formula; functional; remark; effective work function [eV]
Cr₃Sn/amorphous HfO₂ interface; r2SCAN meta-GGA; "a learned potential made the glass; this method failed a lab check: effective work function on HfO₂"; 4.347
CrNi on amorphous HfO2; r2SCAN meta-GGA; "a learned potential made the glass; this method failed a lab check: effective work function on HfO₂"; 4.203
Zr/amorphous HfSiO₄ interface; r2SCAN meta-GGA; "a learned potential made the glass; this method failed a lab check: effective work function on HfO₂"; 4.000
crystalline Hf3MoC4 on amorphous HfSiO4 with 2 O/nm² between them; r2SCAN meta-GGA; "a learned potential made the glass; this method failed its lab check"; 5.463
crystalline AlTi/amorphous HfSiO₄ interface, with 4.5 interfacial O atoms per nm²; r2SCAN meta-GGA; "a learned potential made the glass; this method failed its lab check"; 4.247
crystalline Zr₃NbC₄/amorphous Al₂O₃ interface, with 4.5 interfacial O atoms per nm²; r2SCAN meta-GGA; "a learned potential made the glass; this method failed its lab check"; 3.726
crystalline MgTa/amorphous Al₂O₃ interface; r2SCAN meta-GGA; "a learned potential made the glass; this method failed its lab check"; 3.623
crystalline Nb₃Al/amorphous ZrO₂ interface, with 7 interfacial O atoms per nm²; r2SCAN meta-GGA; "a learned potential made the glass; this method failed its lab check"; 3.708
Sb₃Sc/amorphous HfSiO₄ interface; r2SCAN meta-GGA; "a learned potential made the glass; this method failed a lab check: effective work function on HfO₂"; 3.962
crystalline Nb₃ScC₄/amorphous HfO₂ interface, with 2 interfacial O atoms per nm²; r2SCAN meta-GGA; "a learned potential made the glass; this method failed its lab check"; 3.651
crystalline Zr₃WC₄/amorphous Al₂O₃ interface, with 2 interfacial O atoms per nm²; r2SCAN meta-GGA; "a learned potential made the glass; this method failed its lab check"; 3.830
Ba₃Cr/amorphous HfO₂ interface; r2SCAN meta-GGA; "a learned potential made the glass; this method failed a lab check: effective work function on HfO₂"; 3.242
IrNb/amorphous HfO₂ interface; r2SCAN meta-GGA; "a learned potential made the glass; this method failed a lab check: effective work function on HfO₂"; 3.983
crystalline Pd₃Ir/amorphous Al₂O₃ interface, with 4.5 interfacial O atoms per nm²; r2SCAN meta-GGA; "a learned potential made the glass; this method failed its lab check"; 6.081
largely disordered Ni3Zr on amorphous Al2O3; r2SCAN meta-GGA; "a learned potential made the glass; this method failed its lab check"; 3.670
crystalline Sr/amorphous HfO₂ interface; r2SCAN meta-GGA; "a learned potential made the glass; this method failed its lab check"; 3.190